Simulation summary

Sc3Se2S2 (C2/m)
functional: r2SCAN
volume: 21.4 Å³/atom

W5Ta4Ti (P4/mmm, no. 123)
functional: PET-OMAD-S (machine-learned potential)
volume: 16.3 Å³/atom

Y3Ga (Cmmm)
functional: SG4
volume: 27.0 Å³/atom

Co4Ni5 (I4/mmm)
functional: PBEsol
volume: 10.4 Å³/atom